First-principles data

cubic inverse perovskite Ba3SbN; r²SCAN+rVV10; magnetic moment 0.00 Bohr magnetons per atom